Calculated properties

- clean (111) facet of Cu, reaction HfCp(NMe2)3 → Hf(C5H5)(NMe2)2* + NMe2* (HfCp(NMe2)3 = (cyclopentadienyl)tris(dimethylamido)hafnium) at a full inhibitor layer of diethyl sulfide (bound by Et2S → C4H9S* + ½ H2; 2.7 per nm²), less one molecule per cell,, slab cell with a surface area of 1.48 nm²: r2SCAN+rVV10 (remark: an unconfirmed saddle; the inhibitors move aside, over an unknown barrier) dTS(Hf–N), reacting atoms 3.07 Å, dTS(Hf–Cu), reacting atoms 2.99 Å, dTS(N–Cu), reacting atoms 1.98 Å
- wurtzite-structure Al₀.₆₇Sc₀.₃₃N with 16.7% of its cation sites occupied by La, -3% biaxially strained (0001) film, disorder represented by a single Al₂₄Sc₁₆La₈N₄₈ SQS, concerted polarization flip through the flat-layered hexagonal structure: r2SCAN+rVV10 average displacement of the anions with respect to the cations 1.231 Å, Z* of an anion averaged over its travel -2.91 e
- the gas-phase protolysis RuCp2 + HI → RuCpI + CpH: ωB97X-D3(BJ) ΔS‡(298 K, 1 bar) relative to separated reactants on the singlet surface -128.2 J/(mol K), ZPE contribution to ΔH‡ relative to the separated reactants on the singlet surface 11.3 kJ/mol
- one Ti atom on free-standing pristine monolayer 1H-MoS2, at 6% biaxial tension: r2SCAN+rVV10 (remark: not checked against measurements; may not be converged; the highest hop lies on one face, not in the crossing) energy barrier for passing through the monolayer from its lowest-energy site 1.52 eV
- amorphous In-Ga-Zn oxide (In:Ga:Zn = 1:2:1), O atom (bonded to 1 In, 1 Ga and 1 Zn at 1.82 to 2.20 Å), defect-free, quenched sample 2: LAK on r2SCAN geometries (remark: such values missed their lab check; a learned potential made the glass) ¹⁷O quadrupolar coupling constant C_Q 4.94 MHz
- Zr in No. 194, Ni on Zr's site at the I2 stacking fault on (0001): RPBE on r2SCAN geometries (remark: not checked against measurements; a lower structure may be missing) ΔE_seg (site adjacent to the fault plane, nearest position, negative = segregation favored) -0.033 eV, minimum segregation energy among sites near the fault, negative if attractive -0.131 eV
- tetragonal TiPbO₃ in No. 99, Hf_Pb: DD-RSH-CAM (remark: spin-orbit coupling matters here, and is left out; less sure for a partly filled d or f shell) (+1/+2) defect level above the top of the valence band 2.67 eV, (+1/+2) defect level below the bottom of the conduction band 1.21 eV
- fluorinated β-Ga2O3(010), with 11.6 F per nm², ligand transfer F* + SiHCl(CH3)2 → H* + SiFCl(CH3)2, which hands H to a top Ga atom (originally bonded to 3 F and 2 O), 1.37 nm² cell: r2SCAN+rVV10 (remark: the surface is metastable, as it has a lower form) transition-state Bader charge of the reacting F atom -0.81 e, transition-state Bader charge of the reacting Si atom 2.92 e, transition-state Bader charge of the reacting H atom -0.48 e
- bare C54-phase TiSi₂(001), HfCl4 adsorbed on a full inhibitor layer of acetic acid (bound by AcOH → C2H3O2* + H*; 3.2 per nm²), slab cell with a surface area of 1.57 nm²: transition-state theory on r2SCAN+rVV10 (remark: not checked against measurements; the slab has a lower form; with estimated vibrations) Arrhenius E_des for intact molecular desorption at 250 °C 1.57 eV, log10 of the pre-exponential for desorption of the adsorbed molecule without reaction, in s⁻¹, at 250 °C 17.6, log10 of the molecular desorption rate constant in s⁻¹ at 150 °C -1.1, log10 of the molecular desorption rate constant in s⁻¹ at 250 °C 2.5, log10 of the molecular desorption rate constant in s⁻¹ at 350 °C 4.9
- α-quartz SiO2 in P3221, Ir on Si's site, in its lowest form at each charge: HSE06 hybrid DFT (remark: the supercell may bias an open shell's anisotropy; not checked against measurements) strain derivative of the formation energy in charge state 0 under tensile biaxial strain in the (001) plane -73 meV/%, minimum ∂E_form/∂ε over orientations, uniaxial tension along [100] with lateral relaxation, charge state 0 -61 meV/%, rate of change of the formation energy with uniaxial-stress tensile strain along [100], q = 0, highest value over orientations 16 meV/%
- TaH2 adsorbed on N-terminated ε-TaN(10-11): r2SCAN+rVV10//rev-vdW-DF2 (remark: the same calculation in rev-vdW-DF2 missed its lab check) formation energy from bulk Ta and gaseous H₂ -0.60 eV
- the gas-phase ligand exchange AlF3 + AlCl3 → AlClF2 + AlCl2F: ωB97M-V//ωB97X-D3(BJ) (remark: not checked against measurements) H(products) − H(reactants) at 298 K -1.5 kJ/mol, Gibbs free energy of reaction at 100 °C and 1 bar -8.6 kJ/mol, Gibbs free energy of reaction at 200 °C and 1 bar -10.5 kJ/mol, Gibbs free energy of reaction at 300 °C and 1 bar -12.5 kJ/mol, Gibbs free energy of reaction at 400 °C and 1 bar -14.4 kJ/mol
- defect complex of an oxygen vacancy and an added hydrogen atom near the a-HfO₂/a-In₃GaZn₂O₈ heterointerface, 6.4 Å deep in a-In₃GaZn₂O₈, measured from interface 1: r2SCAN meta-GGA (remark: one site in one model; one charge is only metastable; the glass itself may hold the carrier; the passivant doesn't stay bonded at the defect; a nearby site is lower; a lower state of another sort isn't counted; the same calculation in HSE06 missed its lab check) ε(+3/+1) − E_VBM, a-In₃GaZn₂O₈ 1.63 eV
- a-Al₂O₃ with a surface OH coverage of 7.2 per nm², reaction O-[C3H9Si]* + MoCp2H2 → O-MoH(C5H5)2* + [C3H9Si]H (MoCp2H2 = bis(cyclopentadienyl)dihydridomolybdenum) at a full inhibitor layer of (dimethylamino)trimethylsilane (bound by SiMe3(NMe2) + H* → SiC3H9* + C2H7N; 2.7 per nm²), slab cell with a surface area of 1.11 nm²: rev-vdW-DF2//r2SCAN+rVV10 (remark: not checked against measurements; from a constrained structure, not a true saddle; one patch of a glass that a learned potential made; the slab has a lower form) saddle-point energy relative to the isolated reactants 2.98 eV, ΔE‡ (from the adsorbed state) 3.57 eV
- hydrogenated silicon nitride glass (SiN:H, H atomic fraction 20%) represented by Si₄₄N₆₂H₂₆, reaction Si-H + HBr → Si-Br + H2 of one molecule with one Si-H bond, local geometry of one 1.48 Å bond selected for an energetically low transition state: target Si 1.48 Å from its H and 1.74, 1.75 and 1.78 Å from its three N, outgoing H linked to 1 Si: r2SCAN+rVV10 (remark: the glass is a bond-switching model) ΔZPE of the pre-reaction complex (vs. free molecule + bare glass) 0.05 eV, ZPE correction to the TS energy (relative to the gas-phase molecule and the empty glass) 0.02 eV, vibrational zero-point term in the reaction energy (starting from the free molecule and the gas-free glass, ending with the by-product as free gas) -0.10 eV
- dissociative electron attachment to gas-phase HfCl₄(PH₃) yielding HfCl₃(PH₃)⁻ + Cl: r2SCAN-D4//ωB97X-D3(BJ) (remark: not checked against measurements; a ground state's spin is unsure) thermodynamic threshold energy at 0 K 3.86 eV
- CH₃OH* → CH₃O* + H* on Mo(110) already carrying 2.7 × 10¹⁴ CH₂CHCH₂/cm², lateral cell area: 1.12 nm²: rev-vdW-DF2 (remark: this method missed its lab check on clean surfaces' barriers; any barrier to entering the layer is left out) transition-state energy relative to the gas-phase reactant -0.38 eV
- the gas-phase reaction MoO(OEt)4 → MoO(OEt)3 + OEt: a collision-limit estimate on ωB97M-V//PBE0-D3(BJ) (remark: not checked against measurements; unsure, as CCSD(T) disagrees) log10 of an upper bound on the high-pressure rate constant in s⁻¹ at 200 °C -6.8, log10 of an upper bound on the high-pressure rate constant in s⁻¹ at 300 °C -1.9, log10 of an upper bound on the high-pressure rate constant in s⁻¹ at 400 °C 1.6
- organosilicate glass (SiCOH) with one methyl group to three Si (modelled as Si30C10O55H30), reaction Si-O + HF → Si-F + H-O of one molecule with one Si-O bond, at one 1.61 Å bond picked as typical, with the attacked Si bonded to 4 O, and the leaving O to 2 Si at an angle of 132° to the bond: PBE0-D3(BJ) on r2SCAN+rVV10 geometries (remark: the glass is a bond-switching model) calculated gamma-point energy gap of the simulation cell before exposure to the molecule 8.00 eV, calculated HOMO–LUMO gap of the reactant-complex cell at Γ 8.04 eV, calculated Eg (supercell, Γ, product state) 7.99 eV
- SiI2N(C(CH3)(NCH3))(CH3) adsorbed on Ni/Si-terminated NiSi(010) (axes b < a < c): r2SCAN+rVV10//rev-vdW-DF2 (remark: the same calculation in rev-vdW-DF2 missed its lab check) formation energy referenced to gas-phase CH₄, NH₃, SiH₄, HI and H₂ -0.01 eV
- 6.25% Ce-substituted polar orthorhombic HfO₂ (Pca21) with layer-by-layer dopant filling of adjacent cation planes normal to b, mechanically free, Hf₃₀Ce₂O₆₄ cell, homogeneous polarization reversal along the pathway through the tetragonal polymorph: r2SCAN meta-GGA (remark: not checked against measurements) activation barrier for ferroelectric switching 73.9 meV per formula unit, energy of the switched state relative to the initial state, with the dopant sites unchanged -0.1 meV per formula unit, spontaneous polarisation along c, taken as half the switched charge 49.9 μC/cm²
- dipolar dissociation (DD) channel e + C₆F₁₂O → F⁻ + [CF₃CF₂C(O)C(CF₃)₂]⁺ + e (gas phase, rearranged cation), parent molecule: perfluoro(2-methyl-3-pentanone): PBE0-D3(BJ)//ωB97X-D3(BJ) (remark: not checked against measurements) thermodynamic threshold energy at 0 K 9.25 eV
- Si0.5Ge0.5(100)-(2×1), with one H on each dimer atom, reaction Ge-H* + SiH2Cl2 → Ge-Cl* + SiH3Cl, 1.22 nm² cell, gas at 10 Pa: transition-state theory on rev-vdW-DF2//r2SCAN+rVV10 (remark: this method missed its lab check on sticking probabilities; one random arrangement of the alloy) log10 of the net rate per site in s⁻¹ at 150 °C, for this reaction in the absence of competing ones -10.9, log10 of the net rate per site in s⁻¹ at 250 °C, for this reaction in the absence of competing ones -8.7, log10 of the net rate per site in s⁻¹ at 350 °C, for this reaction in the absence of competing ones -7.1, log10 of the net rate per site in s⁻¹ at 450 °C, for this reaction in the absence of competing ones -6.0
- NCCN* dissociation to CCN* + N* at the (111) surface of iridium: RPBE//rev-vdW-DF2 (remark: not checked against measurements) ΔE_rxn (species adsorbed separately) -1.07 eV